DFT results

Q: What does SevenNet-0 (machine-learned potential) give for Ir2O2F3 in C2/c (remark: without LO-TO splitting)?
A: The top zone-centre optical mode is 678 cm-1.